| compound | symmetry | case | functional | result |
|---|---|---|---|---|
| MgMoN2 | P63/mmc | Nb on Mo's site, in the growth that favours it most | r²SCAN with HSE06 band edges | formation energy in the 0 charge state with the Fermi level at the valence band maximum 0.00 eV; formation energy in the -1 charge state with the Fermi level at the valence band maximum 0.03 eV |
| PtIr5Mg2B2 | P4/mbm | - | DFT (r2SCAN) | electric field gradient asymmetry η at the boron nucleus 0.21 |